GdAgOSe (P4/nmm, no. 129), biaxially strained by +1.5% in the (001) plane by PET-OMat-S+D3(BJ) (machine-learned potential) => elastic strain energy 3.940 meV atom⁻¹, mean in-plane normal stress in the tension-positive convention 2.244 GPa
TiZn<sub>2</sub>Al<sub>5</sub> (C2/m, no. 12), (010) biaxial strain, ε<sub>∥</sub> = +2%, ε<sub>⊥</sub> = 0 by MACE-MPA-0 (machine-learned potential) (remark: doubtful) => elastic strain energy 6.734 meV atom⁻¹, mean in-plane normal stress in the tension-positive convention 3.305 GPa
Mg<sub>2</sub>CoSn (P6<sub>3</sub>/mmc, no. 194), biaxially strained by +0.5% in the (0001) plane by TPSS => theoretical E<sub>gap</sub> 0.00 eV
In<sub>3</sub>SiSn<sub>4</sub> (Cmmm, no. 65) by AM05 (remark: doubtful: it includes the strain energy of another functional's geometry) => formation enthalpy 0.09 eV/atom